{"compound": "5-atom platinum nucleus on the clean distorted cubic TaN(100) surface", "system": "minimum-energy configuration found, non-reacted with the surface", "method": "PBEsol", "remark": "the same calculation in r2SCAN+rVV10 missed its lab check; a soft, vacancy-free slab, unlike the real crystal", "binding energy per atom against isolated adatoms (positive if bound) [eV]": 0.69, "energy per atom relative to the bulk metal [eV]": 0.56}